DFT results

At the r2SCAN level, a neutral sodium monovacancy (VNa) (4-fold site) in disodium chromate in Cmcm, orthorhombic (28 atoms per supercell) shows a largest local magnetic moment (spin contribution) of 0.087 Bohr magnetons.

At the HSE06 level, VWNb<sub>2</sub>O<sub>8</sub> in P2/m, monoclinic (remark: doubtful: the cell's symmetry or starting geometry may have kept it from a lower structure) shows a largest local magnetic moment (spin contribution) of 1.389 Bohr magnetons.

According to HSE06+D3(BJ), tin replacing aluminum (SnAl) in aluminium antimonide in P3m1, trigonal (1 in every 18 substituted) has a largest local magnetic moment (spin contribution) of 0.141 Bohr magnetons.

According to LDA (VWN)+U, a two-dimensional structure of cobalt dichloride in P-3m1, trigonal (layer count 3) has a largest local magnetic moment (spin contribution) of 2.664 Bohr magnetons.

At the r2SCAN level, nitrogen replacing oxygen (NO) in zirconium oxide in P4<sub>2</sub>/nmc, tetragonal (1 in every 16 substituted) (remark: doubtful) shows a largest local magnetic moment (spin contribution) of 0.500 Bohr magnetons.

According to optB86b-vdW+U, manganese monoxide in R-3m, rhombohedral (+4.5% biaxial strain in the (0001) plane) has a largest local magnetic moment (spin contribution) of 4.585 Bohr magnetons. As measured, unstrained MnO (NaCl type, rhombohedrally distorted, R-3m) has an ordered moment of 4.7 μB (for Mn).

According to PBE+D3, a neutral aluminum monovacancy (VAl) (site 2 of 2) in Al<sub>2</sub>InP<sub>3</sub> in P3m1, trigonal (24 atoms per supercell) has a largest local magnetic moment (spin contribution) of 0.179 Bohr magnetons.

At the r2SCAN level, a neutral bromine monovacancy (VBr) in KCsBrI in Pmm2, orthorhombic ((100) biaxial strain ε = +1% (indexed on the ordered crystal's axes), 32 atoms per cell) shows a largest local magnetic moment (spin contribution) of 0.012 Bohr magnetons.

According to PBEsol, CoMnAs in P4/nmm, tetragonal has a largest local magnetic moment (spin contribution) of 2.923 Bohr magnetons.

At the PBE level, the (110) surface of FePt2Hg in P4/mmm (4.1 Å film) (remark: doubtful: differences from other cells or methods may come from unequal k-meshes, smearings or other settings) shows a largest local magnetic moment (spin contribution) of 3.271 Bohr magnetons.

According to r2SCAN, indium replacing titanium (InTi) in thorium titanate in C2/c, monoclinic (12.5% In substitution) (remark: doubtful: the cells may differ in a second way, such as a distortion that only some of them made, so their differences needn't come from the stated change) has a largest local magnetic moment (spin contribution) of 0.203 Bohr magnetons.

According to revTPSS, H<sub>4</sub>MnO<sub>2</sub>BrCl in Cm, monoclinic (remark: not the ground state) has a largest local magnetic moment (spin contribution) of 4.458 Bohr magnetons.

At the r2SCAN level, a neutral arsenic monovacancy (VAs) (site 1 of 6) in AlIn<sub>2</sub>As<sub>3</sub> in P3m1, trigonal (48 atoms per supercell) shows a largest local magnetic moment (spin contribution) of 0.072 Bohr magnetons.

According to LDA, cerium hexaboride (111) in Pm-3m, cubic (4.7 Å thick film) has a largest local magnetic moment (spin contribution) of 0.459 Bohr magnetons.

At the PBEsol level, lithium manganese orthosilicate in Fmm2, orthorhombic shows a largest local magnetic moment (spin contribution) of 4.336 Bohr magnetons.

According to r2SCAN+rVV10, CrVP<sub>2</sub>Se<sub>8</sub> in C2, monoclinic has a largest local magnetic moment (spin contribution) of 2.883 Bohr magnetons.